{"compound": "ScZr3", "space_group": "Pmm2", "system": "in the YZr3 lattice", "method": "sX-LDA", "calculated bandgap energy [eV]": 0.00}
{"compound": "KSnS3", "space_group": "P-1", "system": "-4.5% biaxial strain in the (001) plane", "method": "RS-DDH", "calculated bandgap energy [eV]": 2.72}
{"compound": "ScGa", "space_group": "P21/m", "method": "HSE06", "calculated bandgap energy [eV]": 0.00}
{"compound": "GeSi3", "space_group": "Pmma", "system": "+2% uniaxial strain along [100]", "method": "HSE06", "calculated bandgap energy [eV]": 0.87}
{"compound": "ZrTi2Pt3Si3", "space_group": "P3m1", "system": "ε_biax = +2% in the (0001) plane, all other strains zero", "method": "HSE06", "calculated bandgap energy [eV]": 1.62}
{"compound": "BeB2C2", "space_group": "Pnnm", "method": "SCAN0", "calculated bandgap energy [eV]": 3.07}
{"compound": "V3AgCu", "space_group": "I4mm", "method": "MS-B86bl", "calculated bandgap energy [eV]": 0.00}
{"compound": "La2TeS", "space_group": "R3m", "method": "HSE06", "calculated bandgap energy [eV]": 0.00}
{"compound": "SnSi3", "space_group": "Pmmn", "method": "r²SCAN", "calculated bandgap energy [eV]": 0.49}
{"compound": "GeSiO4", "space_group": "Cmmm", "system": "-3% biaxial strain in the (001) plane, other dimensions held", "method": "HSE06", "calculated bandgap energy [eV]": 6.14}
{"compound": "Li2SiTe3", "space_group": "Cc", "method": "HSE06", "calculated bandgap energy [eV]": 2.28}
{"compound": "Mo2InGaO8", "space_group": "Imm2", "method": "HSE06", "remark": "doubtful", "calculated bandgap energy [eV]": 0.77}
{"compound": "TaV2MoS6", "space_group": "R3", "system": "under an applied pressure of 5 GPa", "method": "PBEsol+DMFT", "calculated bandgap energy [eV]": 0.00}
{"compound": "NiAu2In4", "space_group": "R-3m", "method": "HSE06", "calculated bandgap energy [eV]": 0.00}
{"compound": "Cd4S3Se", "space_group": "I4/mmm", "system": "under uniaxial strain of -1% in the [100] direction", "method": "HISS", "calculated bandgap energy [eV]": 1.22}
{"compound": "MnRh2Ga", "space_group": "Fm-3m", "system": "under uniaxial strain of -1.5% in the [001] direction", "method": "HSEsol", "calculated bandgap energy [eV]": 0.00}